DFT results

crystal, symmetry, system, method, remark, ionization potential [eV]
In4Te3S, -, isolated sheet, PBE, doubtful, 5.1
Al3PAs2, I-4m2, "(100) surface, 4.0 Å film", HSE06, -, 6.2
PbSnTe2, "P4/mmm, #123", "(110) face, 9.7-Å-thick slab", PW91, -, 4.3
c-BP, -, "(110) face, 9.6-Å-thick slab", HSE06@PBE, -, 6.0
zinc-blende SiGe, "F-43m, #216", "(110) face, 7.9 Å film with H-terminated surfaces", PBEsol, -, 4.6
Au2O3, "Fdd2, #43", "(010) face, 6.4-Å-thick slab", PBE, -, 6.5
Hg2Zn3S4Se, "R3m, #160", "(11-20) face, 4.0-Å-thick slab", PBE, -, 5.9
MgZnF4, "Cmmm, #65", "(100) face, 6.7-Å-thick slab", PBE, -, 9.2